Simulation summary

zinc blende AlP, [001] axis strained uniaxially by +2% by GLLB-SC => mh* (harmonic average over directions) 0.392 m0